Relaxed structures from a DFT study of the reaction N-H* + GaCl3 → N-GaCl2* + HCl (first ligand exchange) on GaN(10-10), with one NH2 on each top Ga and one H on each top N

They can include metastable forms, forms that only their symmetry keeps from distorting, and reference structures, such as a clean host or a free molecule. Many lattices were held, and may come from another functional. Learned potentials proposed many of the starting structures, and made any amorphous part.

A slab (3 Cl, 49 Ga, 36 H and 60 N atoms), relaxed in r2SCAN+rVV10 with the first 72 atoms held:
148
Lattice="10.8451 0 0 -4.9375 9.0948 0 0 0 30" pbc="T T F"
H 2.153 0.94 6
H 4.947 2.454 6.001
H 7.739 3.969 6
H -0.313 5.485 6.001
H 2.476 7.003 6
H 5.271 8.517 6.001
H 4.32 0.944 6.148
H 7.113 2.458 6.148
H -0.94 3.975 6.149
H 1.854 5.49 6.149
H 4.644 7.007 6.148
H -3.407 8.523 6.148
N 1.445 0.383 6.471
N 4.237 1.899 6.471
N 7.03 3.414 6.471
N -1.023 4.93 6.472
N 1.769 6.446 6.472
N 4.561 7.962 6.471
H 8.385 1.216 7.479
H 0.332 2.733 7.479
H 3.125 4.248 7.479
H 5.918 5.764 7.479
H -2.135 7.279 7.479
H 0.656 8.796 7.479
Ga 1.394 0.711 8.309
Ga 4.186 2.227 8.309
Ga 6.979 3.743 8.309
Ga -1.074 5.258 8.309
Ga 1.718 6.775 8.31
Ga 4.51 8.29 8.309
N 8.537 0.934 8.448
N 0.484 2.45 8.448
N 3.276 3.966 8.448
N 6.068 5.481 8.448
N -1.985 6.997 8.448
N 0.807 8.513 8.448
Ga 6.809 0.778 9.312
N 3.084 0.95 9.274
Ga -1.244 2.294 9.312
N 5.876 2.466 9.274
Ga 1.548 3.81 9.312
N 8.668 3.982 9.274
Ga 4.341 5.326 9.312
N 0.615 5.498 9.275
Ga -3.712 6.841 9.312
N 3.407 7.013 9.274
Ga -0.92 8.357 9.312
N 6.199 8.529 9.274
N 7.122 0.198 11.127
Ga 2.79 1.514 11.105
N -0.93 1.714 11.127
Ga 5.582 3.03 11.106
N 1.862 3.23 11.127
Ga 8.374 4.546 11.106
N 4.654 4.745 11.127
Ga 0.321 6.062 11.106
N -3.399 6.261 11.127
Ga 3.113 7.577 11.106
N -0.607 7.777 11.128
Ga 5.905 9.093 11.105
Ga 5.421 0.001 12.048
N 1.697 0.198 12.031
Ga 8.213 1.517 12.047
N 4.489 1.714 12.031
Ga 0.16 3.033 12.048
N 7.282 3.229 12.032
Ga 2.952 4.549 12.048
N -0.771 4.745 12.031
Ga 5.745 6.064 12.048
N 2.021 6.261 12.031
Ga -2.309 7.58 12.048
N 4.813 7.777 12.031
Ga 1.394 0.755 13.867
N 8.516 0.955 13.883
Ga 4.18 2.275 13.863
N 0.467 2.47 13.884
Ga 6.978 3.788 13.861
N 3.247 3.986 13.886
Ga -1.068 5.308 13.863
N 6.046 5.503 13.878
Ga 1.716 6.822 13.867
N -2 7.022 13.879
Ga 4.509 8.337 13.867
N 0.789 8.535 13.88
Ga 6.817 0.751 14.808
N 3.091 0.958 14.794
Ga -1.232 2.269 14.802
N 5.885 2.464 14.776
Ga 1.551 3.783 14.824
N -2.159 3.981 14.768
Ga 4.343 5.311 14.801
N 0.631 5.502 14.795
Ga -3.705 6.827 14.798
N 3.413 7.025 14.793
Ga -0.909 8.34 14.811
N 6.206 8.538 14.794
Ga 2.777 1.521 16.62
N 9.91 1.696 16.646
Ga 5.55 3.06 16.582
Ga -2.472 4.583 16.577
N 4.628 4.748 16.626
Ga 0.31 6.079 16.617
N -3.399 6.269 16.616
Ga 3.118 7.591 16.621
N -0.586 7.791 16.637
Ga 5.909 9.088 16.628
N 7.127 0.198 16.658
N 1.836 3.213 16.678
N 7.276 3.242 17.424
N 1.733 0.147 17.487
Ga 8.2 1.541 17.537
N 4.494 1.711 17.481
N -0.759 4.705 17.476
N 2.033 6.243 17.495
N 4.84 7.732 17.492
Ga 5.429 -0.001 17.62
Ga 0.139 3 17.613
Ga 2.962 4.512 17.61
Ga 5.773 6.002 17.601
Ga -2.265 7.511 17.603
H 4.333 2.088 18.423
H 7.108 3.639 18.36
H -0.992 5.169 18.383
H 1.558 0.368 18.474
H 1.89 6.534 18.465
H 4.641 7.943 18.48
N -1.757 6.714 19.232
N 6.188 5.316 19.304
N 3.301 3.968 19.382
N 8.315 1.394 19.47
N 0.149 2.426 19.481
N 0.813 8.962 19.46
H 5.485 4.642 19.599
H 7.462 0.87 19.744
H 1.071 2.135 19.8
H 8.173 2.341 19.829
H 2.5 3.535 19.831
H -2.546 6.376 19.774
H -1.22 7.333 19.831
H 1.291 8.174 19.881
H 3.536 4.758 19.982
H 6.172 6.041 20.021
H 4.986 0.137 20.07
H -0.089 3.221 20.077
Ga 9.848 0.767 20.545
Cl 3.81 7.753 20.624
Cl -3.945 8.808 20.572
Cl 9.595 1.84 22.413

A slab (3 Cl, 49 Ga, 36 H and 60 N atoms), relaxed in r2SCAN+rVV10 with the first 72 atoms held:
148
Lattice="10.8451 0 0 -4.9375 9.0948 0 0 0 30" pbc="T T F"
H 2.153 0.94 6
H 4.947 2.454 6.001
H 7.739 3.969 6
H -0.313 5.485 6.001
H 2.476 7.002 6
H 5.27 8.517 6.001
H 4.32 0.944 6.148
H 7.113 2.458 6.148
H -0.94 3.975 6.149
H 1.854 5.49 6.149
H 4.644 7.007 6.148
H -3.407 8.523 6.148
N 1.445 0.383 6.471
N 4.237 1.899 6.471
N 7.03 3.414 6.471
N -1.023 4.93 6.472
N 1.769 6.446 6.472
N 4.561 7.962 6.471
H 8.385 1.216 7.479
H 0.332 2.733 7.479
H 3.125 4.248 7.479
H 5.918 5.764 7.479
H -2.136 7.279 7.479
H 0.656 8.796 7.479
Ga 1.394 0.711 8.309
Ga 4.186 2.227 8.309
Ga 6.978 3.742 8.309
Ga -1.074 5.258 8.31
Ga 1.718 6.775 8.31
Ga 4.51 8.29 8.309
N 8.537 0.934 8.448
N 0.484 2.45 8.448
N 3.276 3.966 8.448
N 6.068 5.481 8.448
N -1.985 6.997 8.448
N 0.807 8.513 8.448
Ga 6.809 0.778 9.312
N 3.084 0.95 9.274
Ga -1.244 2.294 9.312
N 5.876 2.466 9.274
Ga 1.548 3.81 9.312
N 8.668 3.982 9.274
Ga 4.341 5.326 9.312
N 0.615 5.498 9.275
Ga -3.712 6.842 9.312
N 3.407 7.013 9.274
Ga -0.92 8.357 9.312
N 6.199 8.529 9.274
N 7.122 0.198 11.128
Ga 2.79 1.514 11.105
N -0.93 1.714 11.127
Ga 5.582 3.03 11.106
N 1.862 3.23 11.127
Ga 8.374 4.546 11.106
N 4.654 4.746 11.127
Ga 0.321 6.062 11.106
N -3.399 6.261 11.127
Ga 3.113 7.577 11.106
N -0.607 7.777 11.128
Ga 5.905 9.093 11.105
Ga 5.421 0.001 12.048
N 1.697 0.198 12.031
Ga 8.213 1.517 12.047
N 4.49 1.714 12.031
Ga 0.16 3.033 12.048
N 7.282 3.229 12.032
Ga 2.952 4.549 12.048
N -0.771 4.745 12.031
Ga 5.744 6.064 12.048
N 2.021 6.261 12.031
Ga -2.309 7.58 12.048
N 4.813 7.777 12.031
Ga 1.396 0.758 13.865
N 8.517 0.955 13.878
Ga 4.184 2.279 13.863
N 0.467 2.473 13.881
Ga 6.979 3.789 13.868
N 3.258 3.992 13.883
Ga -1.076 5.306 13.863
N 6.048 5.501 13.888
Ga 1.715 6.823 13.866
N -2.009 7.018 13.883
Ga 4.511 8.335 13.862
N 0.781 8.534 13.882
Ga 6.814 0.76 14.799
N 3.098 0.964 14.785
Ga -1.237 2.276 14.804
N 5.883 2.476 14.794
Ga 1.555 3.795 14.807
N -2.167 3.991 14.795
Ga 4.351 5.299 14.816
N 0.619 5.505 14.786
Ga 7.142 6.816 14.815
N 3.423 7.013 14.781
Ga -0.922 8.34 14.811
N 6.212 8.527 14.78
Ga -0.013 0.024 16.595
N 7.108 0.199 16.623
Ga 2.779 1.55 16.605
N 9.906 1.718 16.627
Ga 5.574 3.034 16.622
N 1.872 3.254 16.64
Ga -2.464 4.551 16.623
Ga 0.298 6.085 16.604
Ga 3.103 7.606 16.593
N -0.64 7.771 16.645
N 4.652 4.738 16.671
N 7.449 6.249 16.667
N 1.702 0.2 17.447
N 4.501 1.681 17.493
N 7.304 3.19 17.481
N -0.739 4.709 17.498
N 2.015 6.272 17.455
N 4.831 7.75 17.478
Ga 8.231 1.457 17.6
Ga 0.195 2.971 17.607
Ga 2.937 4.565 17.613
Ga 5.76 6.04 17.578
Ga -2.328 7.592 17.621
Ga 0.495 9.043 17.598
H 1.49 0.605 18.376
H 1.837 6.663 18.391
H 4.658 8.15 18.411
H 4.366 1.974 18.464
H 7.162 3.454 18.456
H -0.926 4.983 18.466
N 8.597 0.762 19.309
N 0.625 2.226 19.275
N 0.807 8.343 19.322
N 3.175 4.513 19.48
N 5.831 5.734 19.529
N -2.432 7.304 19.47
H 7.898 0.07 19.572
H -0.021 7.842 19.64
H -0.165 1.774 19.728
H 4.818 5.644 19.75
H 1.046 2.863 19.943
H 3.476 3.659 19.936
H -1.994 6.508 19.918
H 6.198 6.631 19.867
H 8.568 1.466 20.042
H 2.363 4.858 19.985
H -2.241 8.128 20.031
H 0.979 9.054 20.028
Cl -2.113 4.122 20.533
Cl 5.634 2.542 20.616
Ga 6.588 4.515 20.86
Cl 6.212 5.413 22.767

A slab (48 Ga, 36 H and 60 N atoms), relaxed in r2SCAN+rVV10 with the first 72 atoms held:
144
Lattice="10.8451 0 0 -4.9375 9.0948 0 0 0 30" pbc="T T F"
H 2.153 0.94 6
H 4.947 2.454 6.001
H 7.739 3.969 6
H -0.313 5.485 6.001
H 2.476 7.002 6
H 5.27 8.517 6.001
H 4.32 0.944 6.148
H 7.113 2.458 6.148
H -0.94 3.975 6.149
H 1.854 5.49 6.149
H 4.644 7.007 6.148
H -3.407 8.523 6.148
N 1.445 0.383 6.471
N 4.237 1.899 6.471
N 7.03 3.414 6.471
N -1.023 4.93 6.472
N 1.769 6.446 6.472
N 4.561 7.962 6.471
H 8.385 1.216 7.479
H 0.332 2.733 7.479
H 3.125 4.248 7.479
H 5.918 5.764 7.479
H -2.136 7.279 7.479
H 0.656 8.796 7.479
Ga 1.394 0.711 8.309
Ga 4.186 2.227 8.309
Ga 6.978 3.742 8.309
Ga -1.074 5.258 8.31
Ga 1.718 6.775 8.31
Ga 4.51 8.29 8.309
N 8.537 0.934 8.448
N 0.484 2.45 8.448
N 3.276 3.966 8.448
N 6.068 5.481 8.448
N -1.985 6.997 8.448
N 0.807 8.513 8.448
Ga 6.809 0.778 9.312
N 3.084 0.95 9.274
Ga -1.244 2.294 9.312
N 5.876 2.466 9.274
Ga 1.548 3.81 9.312
N 8.668 3.982 9.274
Ga 4.341 5.326 9.312
N 0.615 5.498 9.275
Ga -3.712 6.842 9.312
N 3.407 7.013 9.274
Ga -0.92 8.357 9.312
N 6.199 8.529 9.274
N 7.122 0.198 11.128
Ga 2.79 1.514 11.105
N -0.93 1.714 11.127
Ga 5.582 3.03 11.106
N 1.862 3.23 11.127
Ga 8.374 4.546 11.106
N 4.654 4.746 11.127
Ga 0.321 6.062 11.106
N -3.399 6.261 11.127
Ga 3.113 7.577 11.106
N -0.607 7.777 11.128
Ga 5.905 9.093 11.105
Ga 5.421 0.001 12.048
N 1.697 0.198 12.031
Ga 8.213 1.517 12.047
N 4.49 1.714 12.031
Ga 0.16 3.033 12.048
N 7.282 3.229 12.032
Ga 2.952 4.549 12.048
N -0.771 4.745 12.031
Ga 5.744 6.064 12.048
N 2.021 6.261 12.031
Ga -2.309 7.58 12.048
N 4.813 7.777 12.031
Ga 1.396 0.758 13.865
N 8.517 0.955 13.88
Ga 4.187 2.276 13.867
N 0.463 2.471 13.88
Ga 6.981 3.79 13.866
N 3.255 3.988 13.88
Ga -1.072 5.305 13.867
N 6.049 5.502 13.879
Ga 1.717 6.824 13.867
N -2.005 7.017 13.879
Ga 4.511 8.337 13.866
N 0.786 8.535 13.88
Ga 6.818 0.756 14.806
N 3.097 0.956 14.79
Ga 9.609 2.272 14.807
N 5.89 2.472 14.791
Ga 1.555 3.788 14.806
N -2.164 3.988 14.794
Ga 4.349 5.304 14.805
N 0.627 5.504 14.794
Ga 7.14 6.82 14.806
N 3.419 7.019 14.791
Ga -0.914 8.334 14.805
N -4.633 8.535 14.791
Ga -0.009 0.019 16.611
N 7.112 0.195 16.636
Ga 2.783 1.536 16.61
N 9.904 1.713 16.638
Ga 5.579 3.051 16.612
N 1.85 3.229 16.637
Ga -2.476 4.566 16.615
N 4.646 4.744 16.636
Ga 0.315 6.081 16.617
N 7.437 6.26 16.636
Ga 3.108 7.597 16.613
N -0.618 7.774 16.635
N 1.716 0.179 17.493
N 4.51 1.692 17.492
N 7.303 3.206 17.501
N -0.753 4.724 17.504
N 2.042 6.236 17.5
N 4.833 7.757 17.495
Ga 8.22 1.475 17.605
Ga 0.165 2.996 17.604
Ga 2.963 4.506 17.603
Ga 5.751 6.03 17.601
Ga -2.305 7.547 17.601
Ga 0.487 9.057 17.6
H 1.537 0.554 18.432
H 4.329 2.067 18.431
H 7.125 3.577 18.441
H -0.934 5.096 18.444
H 1.864 6.609 18.44
H 4.648 8.133 18.433
N 8.532 0.807 19.347
N 0.488 2.324 19.344
N 3.284 3.839 19.343
N 6.064 5.396 19.355
N -1.998 6.911 19.355
N 0.795 8.415 19.352
H 7.799 0.142 19.599
H -0.227 1.642 19.598
H 2.565 3.161 19.597
H 5.367 4.695 19.605
H -2.715 6.23 19.608
H 0.082 7.729 19.601
H 5.687 0.044 20.063
H 8.53 1.52 20.07
H 0.476 3.034 20.071
H 3.276 4.549 20.07
H 6.003 6.122 20.063
H -2.038 7.64 20.063

A slab (2 Cl, 49 Ga, 35 H and 60 N atoms), relaxed in r2SCAN+rVV10 with the first 72 atoms held:
146
Lattice="10.8451 0 0 -4.9375 9.0948 0 0 0 30" pbc="T T F"
H 2.153 0.94 6
H 4.947 2.454 6.001
H 7.739 3.969 6
H -0.313 5.485 6.001
H 2.476 7.003 6
H 5.271 8.517 6.001
H 4.32 0.944 6.148
H 7.113 2.458 6.148
H -0.94 3.975 6.149
H 1.854 5.49 6.149
H 4.644 7.007 6.148
H -3.407 8.523 6.148
N 1.445 0.383 6.471
N 4.237 1.899 6.471
N 7.03 3.414 6.471
N -1.023 4.93 6.472
N 1.769 6.446 6.472
N 4.561 7.962 6.471
H 8.385 1.216 7.479
H 0.332 2.733 7.479
H 3.125 4.248 7.479
H 5.918 5.764 7.479
H -2.135 7.279 7.479
H 0.656 8.796 7.479
Ga 1.394 0.711 8.309
Ga 4.186 2.227 8.309
Ga 6.979 3.743 8.309
Ga -1.074 5.258 8.309
Ga 1.718 6.775 8.31
Ga 4.51 8.29 8.309
N 8.537 0.934 8.448
N 0.484 2.45 8.448
N 3.276 3.966 8.448
N 6.068 5.481 8.448
N -1.985 6.997 8.448
N 0.807 8.513 8.448
Ga 6.809 0.778 9.312
N 3.084 0.95 9.274
Ga -1.244 2.294 9.312
N 5.876 2.466 9.274
Ga 1.548 3.81 9.312
N 8.668 3.982 9.274
Ga 4.341 5.326 9.312
N 0.615 5.498 9.275
Ga -3.712 6.841 9.312
N 3.407 7.013 9.274
Ga -0.92 8.357 9.312
N 6.199 8.529 9.274
N 7.122 0.198 11.127
Ga 2.79 1.514 11.105
N -0.93 1.714 11.127
Ga 5.582 3.03 11.106
N 1.862 3.23 11.127
Ga 8.374 4.546 11.106
N 4.654 4.745 11.127
Ga 0.321 6.062 11.106
N -3.399 6.261 11.127
Ga 3.113 7.577 11.106
N -0.607 7.777 11.128
Ga 5.905 9.093 11.105
Ga 5.421 0.001 12.048
N 1.697 0.198 12.031
Ga 8.213 1.517 12.047
N 4.489 1.714 12.031
Ga 0.16 3.033 12.048
N 7.282 3.229 12.032
Ga 2.952 4.549 12.048
N -0.771 4.745 12.031
Ga 5.745 6.064 12.048
N 2.021 6.261 12.031
Ga -2.309 7.58 12.048
N 4.813 7.777 12.031
Ga 1.39 0.754 13.866
N 8.519 0.955 13.882
Ga 4.182 2.275 13.865
N 0.464 2.47 13.876
Ga 6.979 3.787 13.861
N 3.254 3.989 13.882
Ga -1.073 5.307 13.865
N 6.049 5.503 13.879
Ga 1.721 6.825 13.868
N -2.003 7.022 13.882
Ga 4.509 8.335 13.87
N 0.789 8.535 13.878
Ga 6.818 0.751 14.802
N 3.087 0.954 14.783
Ga -1.228 2.271 14.803
N 5.889 2.468 14.782
Ga 1.55 3.789 14.804
N 8.68 3.983 14.783
Ga 4.349 5.308 14.806
N 0.629 5.507 14.786
Ga 7.139 6.823 14.805
N 3.42 7.022 14.805
Ga -0.91 8.343 14.807
N 6.204 8.534 14.804
N 7.128 0.183 16.64
Ga 2.772 1.537 16.603
N -0.92 1.708 16.643
Ga 5.565 3.062 16.598
N 1.833 3.226 16.636
Ga 8.357 4.574 16.597
N 4.648 4.762 16.636
Ga 0.318 6.09 16.605
N -3.402 6.275 16.634
Ga 3.134 7.58 16.642
N -0.584 7.796 16.64
Ga 5.893 9.083 16.638
N 1.721 0.167 17.492
Ga 8.216 1.513 17.524
N 4.493 1.706 17.45
N 7.293 3.207 17.476
N -0.771 4.748 17.46
N 2.038 6.217 17.499
Ga 5.432 0.019 17.605
Ga 0.151 3.038 17.606
Ga 2.976 4.483 17.603
Ga 5.769 6.035 17.615
Ga -2.265 7.541 17.596
N 4.822 7.767 17.61
H 4.262 2.107 18.377
H 7.055 3.572 18.412
H -1.003 5.111 18.396
H 1.567 0.435 18.468
H 1.906 6.498 18.474
N 3.319 3.669 19.265
N 6.21 5.294 19.295
N -1.829 6.888 19.314
N 8.538 0.946 19.36
Ga 4.531 8.337 19.419
N 0.06 2.737 19.463
N 0.825 8.994 19.456
H 7.145 5.579 19.581
H -0.939 7.292 19.602
H 7.618 0.854 19.812
H 9.136 1.666 19.793
H 2.488 3.589 19.842
H 4.022 4.149 19.817
H 0.642 2.035 19.907
H 1.198 8.154 19.885
H 4.987 0.221 20.026
H 0.141 3.591 20.007
H -2.496 7.181 20.024
H 5.596 5.553 20.062
Cl 3.297 6.922 20.573
Cl -4.485 8.674 20.602

A slab (2 Cl, 49 Ga, 35 H and 60 N atoms), relaxed in r2SCAN+rVV10 with the first 72 atoms held:
146
Lattice="10.8451 0 0 -4.9375 9.0948 0 0 0 30" pbc="T T F"
H 2.153 0.94 6
H 4.947 2.454 6.001
H 7.739 3.969 6
H -0.313 5.485 6.001
H 2.476 7.003 6
H 5.271 8.517 6.001
H 4.32 0.944 6.148
H 7.113 2.458 6.148
H -0.94 3.975 6.149
H 1.854 5.49 6.149
H 4.644 7.007 6.148
H -3.407 8.523 6.148
N 1.445 0.383 6.471
N 4.237 1.899 6.471
N 7.03 3.414 6.471
N -1.023 4.93 6.472
N 1.769 6.446 6.472
N 4.561 7.962 6.471
H 8.385 1.216 7.479
H 0.332 2.733 7.479
H 3.125 4.248 7.479
H 5.918 5.764 7.479
H -2.135 7.279 7.479
H 0.656 8.796 7.479
Ga 1.394 0.711 8.309
Ga 4.186 2.227 8.309
Ga 6.979 3.743 8.309
Ga -1.074 5.258 8.309
Ga 1.718 6.775 8.31
Ga 4.51 8.29 8.309
N 8.537 0.934 8.448
N 0.484 2.45 8.448
N 3.276 3.966 8.448
N 6.068 5.481 8.448
N -1.985 6.997 8.448
N 0.807 8.513 8.448
Ga 6.809 0.778 9.312
N 3.084 0.95 9.274
Ga -1.244 2.294 9.312
N 5.876 2.466 9.274
Ga 1.548 3.81 9.312
N 8.668 3.982 9.274
Ga 4.341 5.326 9.312
N 0.615 5.498 9.275
Ga -3.712 6.841 9.312
N 3.407 7.013 9.274
Ga -0.92 8.357 9.312
N 6.199 8.529 9.274
N 7.122 0.198 11.127
Ga 2.79 1.514 11.105
N -0.93 1.714 11.127
Ga 5.582 3.03 11.106
N 1.862 3.23 11.127
Ga 8.374 4.546 11.106
N 4.654 4.745 11.127
Ga 0.321 6.062 11.106
N -3.399 6.261 11.127
Ga 3.113 7.577 11.106
N -0.607 7.777 11.128
Ga 5.905 9.093 11.105
Ga 5.421 0.001 12.048
N 1.697 0.198 12.031
Ga 8.213 1.517 12.047
N 4.489 1.714 12.031
Ga 0.16 3.033 12.048
N 7.282 3.229 12.032
Ga 2.952 4.549 12.048
N -0.771 4.745 12.031
Ga 5.745 6.064 12.048
N 2.021 6.261 12.031
Ga -2.309 7.58 12.048
N 4.813 7.777 12.031
Ga 1.396 0.756 13.868
N 8.519 0.956 13.878
Ga 4.185 2.278 13.866
N 0.47 2.472 13.88
Ga 6.981 3.787 13.868
N 3.257 3.99 13.878
Ga -1.075 5.306 13.865
N 6.051 5.501 13.882
Ga 1.718 6.822 13.869
N -2.006 7.02 13.878
Ga 4.511 8.335 13.864
N 0.784 8.532 13.88
Ga 6.814 0.757 14.794
N 3.096 0.96 14.791
Ga -1.231 2.278 14.796
N 5.885 2.471 14.791
Ga 1.56 3.793 14.806
N -2.163 3.989 14.791
Ga 4.352 5.3 14.806
N 0.623 5.503 14.789
Ga -3.701 6.818 14.808
N 3.425 7.018 14.791
Ga -0.918 8.338 14.807
N 6.208 8.529 14.793
Ga -0.006 0.01 16.614
N 7.123 0.188 16.625
Ga 2.792 1.55 16.61
N -0.921 1.711 16.627
Ga 5.595 3.055 16.623
N 1.877 3.248 16.64
Ga 8.354 4.552 16.622
N 4.645 4.744 16.642
Ga 0.297 6.08 16.608
N -3.391 6.268 16.642
Ga 3.115 7.59 16.613
N -0.628 7.774 16.639
N 1.708 0.206 17.47
Ga 8.213 1.52 17.497
N 4.517 1.684 17.49
N 7.286 3.23 17.516
N -0.755 4.71 17.491
N 2.013 6.262 17.469
N 4.845 7.727 17.525
Ga 0.201 2.992 17.6
Ga 2.957 4.562 17.611
Ga 5.787 5.991 17.592
Ga -2.317 7.582 17.612
Ga 0.5 9.042 17.598
H 1.474 0.538 18.414
H 1.86 6.64 18.413
H 4.388 1.968 18.466
H -0.923 4.974 18.467
H 4.67 8.046 18.481
N 0.554 2.333 19.331
N 0.857 8.388 19.331
N 8.236 1.473 19.413
N 6.171 5.273 19.351
Ga 7.172 3.437 19.467
N 3.238 4.455 19.457
N -2.386 7.29 19.457
H 1.493 2.618 19.606
H 0.109 7.75 19.601
H 7.718 0.708 19.838
H 9.158 1.49 19.841
H 5.271 5.174 19.832
H 6.737 5.975 19.84
H 3.669 3.65 19.897
H -1.953 6.484 19.897
H 5.76 0.031 20.032
H -0.052 2.758 20.032
H 2.436 4.727 20.017
H -2.168 8.107 20.017
Cl 5.554 2.454 20.691
Cl -1.97 4.256 20.694

A slab (2 Cl, 49 Ga, 35 H and 60 N atoms), relaxed in r2SCAN+rVV10 with the first 72 atoms held:
146
Lattice="10.8451 0 0 -4.9375 9.0948 0 0 0 30" pbc="T T F"
H 2.153 0.94 6
H 4.947 2.454 6.001
H 7.739 3.969 6
H -0.313 5.485 6.001
H 2.476 7.002 6
H 5.27 8.517 6.001
H 4.32 0.944 6.148
H 7.113 2.458 6.148
H -0.94 3.975 6.149
H 1.854 5.49 6.149
H 4.644 7.007 6.148
H -3.407 8.523 6.148
N 1.445 0.383 6.471
N 4.237 1.899 6.471
N 7.03 3.414 6.471
N -1.023 4.93 6.472
N 1.769 6.446 6.472
N 4.561 7.962 6.471
H 8.385 1.216 7.479
H 0.332 2.733 7.479
H 3.125 4.248 7.479
H 5.918 5.764 7.479
H -2.136 7.279 7.479
H 0.656 8.796 7.479
Ga 1.394 0.711 8.309
Ga 4.186 2.227 8.309
Ga 6.978 3.742 8.309
Ga -1.074 5.258 8.31
Ga 1.718 6.775 8.31
Ga 4.51 8.29 8.309
N 8.537 0.934 8.448
N 0.484 2.45 8.448
N 3.276 3.966 8.448
N 6.068 5.481 8.448
N -1.985 6.997 8.448
N 0.807 8.513 8.448
Ga 6.809 0.778 9.312
N 3.084 0.95 9.274
Ga -1.244 2.294 9.312
N 5.876 2.466 9.274
Ga 1.548 3.81 9.312
N 8.668 3.982 9.274
Ga 4.341 5.326 9.312
N 0.615 5.498 9.275
Ga -3.712 6.842 9.312
N 3.407 7.013 9.274
Ga -0.92 8.357 9.312
N 6.199 8.529 9.274
N 7.122 0.198 11.128
Ga 2.79 1.514 11.105
N -0.93 1.714 11.127
Ga 5.582 3.03 11.106
N 1.862 3.23 11.127
Ga 8.374 4.546 11.106
N 4.654 4.746 11.127
Ga 0.321 6.062 11.106
N -3.399 6.261 11.127
Ga 3.113 7.577 11.106
N -0.607 7.777 11.128
Ga 5.905 9.093 11.105
Ga 5.421 0.001 12.048
N 1.697 0.198 12.031
Ga 8.213 1.517 12.047
N 4.49 1.714 12.031
Ga 0.16 3.033 12.048
N 7.282 3.229 12.032
Ga 2.952 4.549 12.048
N -0.771 4.745 12.031
Ga 5.744 6.064 12.048
N 2.021 6.261 12.031
Ga -2.309 7.58 12.048
N 4.813 7.777 12.031
Ga 1.399 0.759 13.867
N 8.519 0.957 13.883
Ga 4.186 2.275 13.87
N 0.466 2.47 13.877
Ga 6.975 3.785 13.869
N 3.257 3.986 13.882
Ga -1.076 5.304 13.865
N 6.049 5.5 13.877
Ga 1.718 6.823 13.862
N -2.007 7.018 13.882
Ga 4.512 8.336 13.866
N 0.788 8.536 13.88
Ga 6.816 0.761 14.808
N 3.097 0.961 14.803
Ga -1.232 2.276 14.807
N 5.881 2.471 14.808
Ga 1.555 3.781 14.801
N 8.674 3.985 14.787
Ga 4.356 5.3 14.803
N 0.629 5.5 14.782
Ga 7.136 6.819 14.808
N 3.419 7.013 14.781
Ga -0.915 8.34 14.804
N -4.629 8.537 14.784
Ga -0.005 0.024 16.604
N 7.11 0.209 16.637
Ga 2.811 1.521 16.638
N -0.911 1.733 16.638
Ga 5.57 3.012 16.647
N 1.861 3.217 16.642
Ga 8.354 4.559 16.607
N 4.66 4.73 16.642
Ga 0.306 6.095 16.595
N 7.417 6.247 16.641
Ga 3.099 7.609 16.596
N -0.621 7.787 16.632
N 4.82 7.768 17.449
N 1.715 0.162 17.492
N 7.313 3.186 17.501
Ga 2.951 4.548 17.523
N -0.771 4.748 17.459
N 2.033 6.242 17.475
Ga 8.258 1.454 17.605
N 4.495 1.7 17.614
Ga 0.163 3.046 17.605
Ga 5.724 6.061 17.606
Ga -2.299 7.521 17.595
Ga 0.495 9.055 17.616
H -0.949 5.14 18.395
H 1.857 6.642 18.41
H 4.61 8.179 18.377
H 1.572 0.436 18.468
H 7.15 3.45 18.476
N 8.75 0.725 19.269
N -1.988 6.8 19.313
N 0.876 8.285 19.298
Ga 4.167 2.26 19.421
N 3.248 3.968 19.359
N 0.462 2.959 19.463
N 5.642 5.724 19.457
H -2.812 6.274 19.602
H 0.128 7.658 19.587
H 7.964 0.392 19.817
H 9.263 1.382 19.848
H 2.318 3.861 19.791
H 3.828 4.688 19.811
H 0.731 2.087 19.906
H 6.142 4.953 19.888
H -0.301 3.355 20.003
H 5.796 6.551 20.025
H -1.87 7.518 20.023
H 0.994 8.945 20.061
Cl 2.894 0.901 20.601
Cl 6.028 2.527 20.575
